Computed values

formula	symmetry	system	method	remark	result
monoclinic HfO$_2$	P2$_1$/c, No. 14	W substitutional on Hf, μ$_{tot}$(q = -2) = 2 μB, μ$_{tot}$(q = -3) = 1 μB, q = -2 in a metastable atomic configuration	DD-r2SCAN	one charge is never the lowest (negative U); the same atoms are lower as another defect; one vibration describes it poorly; from an extrapolated curve; such values missed their lab check	Huang Rhys factor (charge -3, from the geometry of charge -2) 92
gaseous Ti(NMe2)4	-	name: tetrakis(dimethylamido)titanium (TDMAT)	binary-encounter-Bethe (BEB) theory on Hartree-Fock orbitals with an ωB97M-V threshold	not checked against measurements; Hartree-Fock's electronic state may differ from DFT's	electron-impact ionization rate coefficient (Maxwellian electrons, kT = 2 eV) 1.5e-15 m³/s; electron-impact ionization rate coefficient (Maxwellian electrons, kT = 3 eV) 9e-15 m³/s; electron-impact ionization rate coefficient (Maxwellian electrons, kT = 5 eV) 4.9e-14 m³/s; electron-impact ionization rate coefficient (Maxwellian electrons, kT = 10 eV) 2.4e-13 m³/s
dissociative electron attachment to gas-phase MnOBr$_2$ yielding MnOBr⁻ + Br	-	-	r2SCAN-D4//ωB97X-D3(BJ)	not checked against measurements	thermochemical threshold energy at 0 K 0.20 eV
the gas-phase reaction Y(tBu)Cl2 → YCl2 + tBu	-	-	ωB97M-V//PBE0-D3(BJ)	not checked against measurements	bond dissociation enthalpy at 298 K 248.1 kJ/mol; Gibbs energy of reaction at 298 K and 1 bar 195 kJ/mol; Gibbs energy of reaction at 500 K and 1 bar 158 kJ/mol; Gibbs energy of reaction at 700 K and 1 bar 120 kJ/mol